crystal, space group, case, theory, remark, electron work function [eV]
Fe3Co2Pd, P4/mmm, "(110) surface, 7.7 Å film", HSE06, -, 4.64
(101̄0) hexagonal EuHgPb surface, "P6₃mc, No. 186", 4.3 Å thick layer, r²SCAN, -, 3.74
Hf2S3, R-3, "(11-20) surface, 12.1 Å film", PBEsol, -, 4.51
Sc4Zr, I4/m, "(110) surface, 15.2 Å film", HISS, -, 2.99
(110) orthorhombic Sr₃Bi₂O surface, "Cmcm, No. 63", 7.5 Å thick layer, r²SCAN+D3(BJ), -, 2.45
monoclinic MoVS₄, "Cm, No. 8", "freestanding sheet, 1 layer thick", r²SCAN+D3(BJ), -, 6.12
Ca2BiAs, P4/mmm, "(110) surface, 7.5 Å film", r²SCAN, -, 3.86
(101̄0) hexagonal YbZnPb surface, "P6₃mc, No. 186", 16.3 Å thick layer, r²SCAN+rVV10, -, 4.40
(010) orthorhombic Pd₂NiTe₂ surface, "Ibam, No. 72", 22.5 Å thick layer, HSE06, -, 4.71
Pd5SnSe2, -, sheet, r²SCAN+rVV10, -, 5.02
(010) orthorhombic Mn₃Ru₂CoAs₃ surface, "Amm2, No. 38", 22.0 Å thick layer, r²SCAN+rVV10, -, 4.29
(001) orthorhombic Mg₆Sn₅Bi surface, "Immm, No. 71", 7.2 Å thick layer, LDA, -, 4.25
(101̄0) hexagonal Pd₃In surface, "P6₃/mmc, No. 194", 9.8 Å thick layer, r²SCAN+SOC, -, 4.68
(110) tetragonal RhSn₄ surface, "I4₁/acd, No. 142", 6.6 Å thick layer, HSE03, -, 4.39
monoclinic Ta₂WMo₂S₁₀, "Cm, No. 8", "freestanding sheet, 2 ML", HISS, -, 6.25
(110) tetragonal TaW₂Mo₄ surface, "I4mm, No. 107", 11.1 Å thick layer, r²SCAN+D3(BJ), -, 4.59
(100) monoclinic Sc₂Te surface, "C2/m, No. 12", 15.0 Å thick layer, r²SCAN, -, 3.65
CrRh8, I4/mmm, "(100) surface, 8.0 Å film", mBEEF, -, 4.32
Ti3Te, Pm-3m, "(111) surface, 14.1 Å film", mBEEF, -, 3.84
HfSn₂S₆, -, "Bi incorporated on the Sn sublattice in a sheet, 1 out of 8", LDA, doubtful, 6.76
(101̄0) rhombohedral BaPt₂CuGa₄ surface, "R3̄m, No. 166", 3.7 Å thick layer, HSE06, -, 3.97
(010) orthorhombic SrLaIr₂Ge₄ surface, "Amm2, No. 38", 4.4 Å thick layer, PBEsol, -, 3.00
(110) tetragonal Sc₄ZrRu₅ surface, "P4/mmm, No. 123", 9.0 Å thick layer, HSE06, -, 3.95
(100) orthorhombic BaAu surface, "Pnma, No. 62", 8.3 Å thick layer, rMS-RPBEl, -, 1.74
(110) tetragonal ordered Mg₁.₅Zn₀.₅Au surface, "P4/mmm, No. 123", 11.7 Å thick layer, PBEsol, -, 4.11
(110) tetragonal MgZr₂Ti surface, "P4/mmm, No. 123", 6.4 Å thick layer, r²SCAN, -, 3.67
(100) tetragonal AlSnS₂ surface, "I4/mcm, No. 140", 3.9 Å thick layer, PBEsol, -, 4.96
(010) monoclinic RuRh₂Pt₆ surface, "C2/m, No. 12", 3.9 Å thick layer, HSE06, -, 5.68
TiRuCoAl, F-43m, "(110) surface, 8.3 Å film", r²SCAN+rVV10, -, 4.58
(100) orthorhombic Pb₂CdSSe₂ surface, "Imm2, No. 44", 10.3 Å thick layer, HSE06, doubtful, 4.46
Mn₂Ga₅, -, "film, in (100) orientation,, film thickness ~9 Å", r²SCAN, doubtful, 4.13
(101̄0) trigonal Cr₂Al surface, "P3̄m1, No. 164", 3.5 Å thick layer, PBEsol, -, 3.95